DFT results

compound  symmetry  case  theory  surface energy [J/m2]
Zn2Ge2AsP3  C2  (100) surface, ending in half a plane of P over ZnGe  DFT (r2SCAN)  0.98